formula, space group, case, method, remark, isotropic ²⁷Al hyperfine coupling a [MHz], axial ²⁷Al hyperfine coupling b (A∥ = a + 2b) [MHz]
wurtzite AlN, P63mc, "Si on Al's site next to Zr on Al's site, charge +1, spin 1/2, about C1 symmetry, nucleus: Al with 4 N at 1.87 to 1.92 Å, 2.99 Å from the atom with the most spin", PBEsol on HSE06 geometries, the isotropic part lacks core polarization, 30.8, -0.34
sapphire (Al2O3), -, "interstitial O adjacent to Si replacing Al, charge 0, spin 1/2, about C1 symmetry, nucleus: Al with 6 O at 1.83 to 2.03 Å, 1.85 Å from the atom with the most spin", r2SCAN on HSE06 geometries, this charge is never the stable one; the isotropic part lacks core polarization, -13.4, 0.71